## Pd2F5 (P-1), neutral F vacancy (site 3 of 5), 28-atom cell
DFT (r2SCAN) results
mean outward shift of the defect site's first shell of neighbours: -0.118 Å
largest shift of a host atom: 0.347 Å

## (001) monoclinic Al1 Ga2 O6 Sc1 surface (C2/c), 5.2 Å thin film
DFT-LDA results
calculated band gap: 2.62 eV

## Pd2AgCu3, (101) film, about 8 Å thick ({310} on the underlying cubic axes)
DFT (PBEsol) results
work function: 4.62 eV

## rock-salt KBr (Fm-3m), (001) surface, 19.7 Å film
mTASK results
remark: doubtful
share of 589 nm light that the free film absorbs: 0.000 %
share of 193 nm light that the free film absorbs: 0.004 %

## triclinic Ag1 Al1 Se3 Si1 Te1 (P1)
DFT (PBEsol) results
remark: doubtful
electron effective mass: 0.20 electron masses

## cubic Ge6 Ir7 Mn4 (Im3̄m), Mg-for-Mn substitution, 1 of 8 replaced
HISS results
remark: not the ground state
density of states within about 0.4 eV of the Fermi level: 0.252 states/eV per atom
spin polarisation near the Fermi level: 55.22 %
net spin moment of the cell: 33.29 μB
largest spin moment on one atom: 4.523 μB

## vanadium aluminum carbide MAX phase (P6₃/mmc)
HISS results
density of states within about 0.4 eV of the Fermi level: 0.393 states/eV per atom

## tetragonal Al2 Nb1 Ru1 (P4/mmm), Cd-for-Al substitution, doped with 5% cadmium
hybrid DFT (HSE06) results
density of states within about 0.4 eV of the Fermi level: 0.411 states/eV per atom

## monoclinic C7 Ge1 Si6 Sn2 (Cm), B-for-C substitution (site 2 of 7), 1 of 14 replaced
DFT (PBEsol) results
substitution energy: -0.09 eV

## SrGeF (R-3m)
MS0 results
calculated band gap: 0.69 eV

## trigonal Al1 C2 Ta2 W1 (P3m1), Hf-for-Ta substitution (site 3 of 4), 1 of 16 replaced
hybrid DFT (HSE06) results
remark: doubtful: it includes the strain energy of another functional's geometry
substitution energy: -0.74 eV

## orthorhombic C1 Co2 Hf1 Si1 (Cmcm), neutral O at an interstitial site, supercell size: 30 atoms, reference: pure elements
DFT (PBEsol) results
formation energy: 0.52 eV

## orthorhombic ordered Ba₁.₅Sr₀.₅SnO₄ (Amm2)
r²SCAN-L results
remark: doubtful: it includes the strain energy of another functional's geometry
energy of mixing from Ba2SnO4 and Sr2SnO4 in the I4/mmm structure: 7.604 meV/atom

## tetragonal Al1 Ca1 Pt2 Sc1 (I4̄m2), neutral H at an interstitial site, supercell size: 25 atoms, reference: pure elements
hybrid DFT (HSE06) results
remark: doubtful: it includes the strain energy of another functional's geometry
formation energy: 0.01 eV

## orthorhombic Bi1 Ni2 Sc4 Zr1 (Fmmm), Sn-for-Bi substitution, 1 of 4 replaced
DFT (r2SCAN) results
lattice constant a: 9.822 Å
lattice constant b: 9.828 Å
lattice constant c: 13.52 Å
mean distance from the doped site to its 10 nearest neighbours: 3.089 Å
change in volume per atom: -0.420 %

## (001) orthorhombic Fe1 Zn2 surface (Cmcm), 10.5 Å thin film
PBEsol+DMFT results
largest lasting moment of a d shell in the paramagnet: 2.287 μB
largest instantaneous moment of a d shell: 2.565 μB